Ti2C (Fd-3m, No. 227); PET-MAD-S 1.6 (machine-learned potential); volume 13 Å³ per atom
Sr2SnO4 (Cmce, No. 64), at p = 2.5 GPa; DFT-HSE06; volume 15 Å³ per atom
Nb2AsP (Pc, No. 7), +1.8% shear, axes [100] and [010]; DFT-PBEsol (remark: without LO-TO splitting); top optical phonon 374 cm⁻¹
PtSSe (P3m1, No. 156); rVV10; density of states within about 0.4 eV of the Fermi level 0.223 states/eV per atom